Simulation summary

[r²SCAN] Mg2Au8In (space group Immm): Au-5d N(EF) per eV per Au atom = 0.059, In-5s N(EF) per eV per In atom = 0.091, In-5p N(EF) per eV per In atom = 0.44
[r2SCAN+rVV10] BaPdP2 (space group Amm2): Ba-5d N(EF) per eV per Ba atom = 0.29, Pd-4d N(EF) per eV per Pd atom = 0.35, P-3p N(EF) per eV per P atom = 0.59
[r²SCAN] Y2Cu2Ga (space group Immm): Y-4d N(EF) per eV per Y atom = 0.93, Cu-3d N(EF) per eV per Cu atom = 0.089, Ga-4s N(EF) per eV per Ga atom = 0.034, Ga-4p N(EF) per eV per Ga atom = 0.41
[r²SCAN] Y2Cu5Ga3 (space group Ibam): Y-4d N(EF) per eV per Y atom = 0.87, Cu-3d N(EF) per eV per Cu atom = 0.13, Ga-4s N(EF) per eV per Ga atom = 0.046, Ga-4p N(EF) per eV per Ga atom = 0.57
[r²SCAN] CaPd3Sn (space group Cmcm): Ca-3d N(EF) per eV per Ca atom = 0.25, Pd-4d N(EF) per eV per Pd atom = 0.29, Sn-5s N(EF) per eV per Sn atom = 0.083, Sn-5p N(EF) per eV per Sn atom = 0.60
[r²SCAN] Zr2PdPt9 (space group P4/mmm): Zr-4d N(EF) per eV per Zr atom = 0.32, Pd-4d N(EF) per eV per Pd atom = 1.10, Pt-5d N(EF) per eV per Pt atom = 0.75
[r²SCAN] CoAlSi (space group F-43m): Co-3d N(EF) per eV per Co atom = 0.94, Al-3p N(EF) per eV per Al atom = 0.32, Si-3p N(EF) per eV per Si atom = 0.42
[r²SCAN] SrCa2SnO (space group P4/mmm): Sr-4d N(EF) per eV per Sr atom = 0.004, Ca-3d N(EF) per eV per Ca atom = 0.004, Sn-5s N(EF) per eV per Sn atom = 0.00, Sn-5p N(EF) per eV per Sn atom = 0.011, O-2p N(EF) per eV per O atom = 0.00